First-principles data

1. D019 Co₃W: DFT (PBEsol) lattice constant a 5.046 Å, lattice constant c 4.044 Å [measured: a = 5.12, c = 4.12 Å (DO19)]